DFT results

We ran TPSS on lithium metaarsenite in P4/nmm and found that its harmonic average of the effective mass of holes over crystal directions is 0.430 m₀ and its median of the optical transition energies is 3.816 eV.
When AgNiCu2Co2 in Amm2 is calculated with PBEsol+DMFT, the max. long-lived d moment (PM state) is 1.453 μB, the largest instantaneous d-shell magnetic moment is 1.780 μB and the quasi-particle mass in units of the bare band mass is 5.183.
We ran PBEsol+D3(BJ) on BiSeO in I4/mmm and found that its V/N is 19.6 Å3/atom.
We ran AM05 on La6FeCoC8 in P-1 and found that its mean density of states in a window of roughly ±0.4 eV centred on EF is 0.465 states/eV per atom.